First-principles data

the asymmetric 55.9° tilt grain boundary about [110], (-1 1 11)/(-7 7 5) in bcc Mo was studied in LAK + Landauer transport (remark: the same calculation in r2SCAN missed its lab check), where its RA product equals 1.06 fΩ m², its R̄ (incident from (-1 1 11) grain) equals 56.2 %, its R̄ (incident from (-7 7 5) grain) equals 54.6 % and its Landauer G/A equals 0.5251 ×10¹⁵ S/m².
RuAl (CsCl type) (1 0 0) APB, Ru-rich, displacement vector 1/2[1 -1 1] was studied in r²SCAN + Landauer transport (remark: this method missed its lab check on pure metals' clean boundaries), where its RA product equals 3.71 fΩ m², its mean reflection coefficient for electrons equals 82.5 % and its Landauer G/A equals 0.2226 ×10¹⁵ S/m².